Calculated properties

r²SCAN predicts that Co4Ni4Rh in I4/mmm, no. 139 has a Ni–Ni nearest-neighbor distance of 2.42 Å, a Co–Co nearest-neighbor distance of 2.44 Å and a shortest Ni–Rh bond length of 2.52 Å.